First-principles data

compound  space group  functional  average volume per atom [A^3/atom]
Mg2Ag2Ga2SeS5  P1  PBEsol  22.1